According to PBEsol, a neutral Ni vacancy in SrPtNiGa2 [P4/nmm] (30-atom cell, from the pure elements) has a defect formation enthalpy ΔHf of 0.53 eV.
At the r²SCAN-L level, the neutral Vac_La defect (next to 2 Sb and 4 Se) in La2SbSe [P4/mmm, #123] (32-atom host supercell, chemical potentials taken from the elemental phases) (remark: doubtful: it includes the strain energy of another functional's geometry) shows a defect formation enthalpy ΔHf of 2.56 eV.